Crystal  Space group  System  Method  Remark  v$_{F}$ (Fermi-surface average) [×10⁵ m/s]
RhTe  P63/mmc  r2SCAN structure  r²SCAN  -  6.90
Zr$_{2}$Sb  I4/mmm  structure optimized with r2SCAN  LAK  -  4.89
GaAuCa  Pnma  r2SCAN-relaxed structure, b < a < c  LAK  -  6.57
Bi$_{3}$Rh  Pnma  r2SCAN-relaxed structure, b < a < c  LAK  without dispersion, so weakly bound layers or chains may lie too far apart  5.05
Ga$_{7}$Rb  R-3m  structure optimized with r2SCAN  LAK  -  5.90
SnZnBa  P6$_{3}$/mmc  structure optimized with r2SCAN  r²SCAN  -  4.83
NiLuP  P6$_{3}$/mmc  structure optimized with r2SCAN  LAK  -  5.25
SrAg5  P6/mmm  r2SCAN structure  r2SCAN + spin-orbit coupling  -  10.1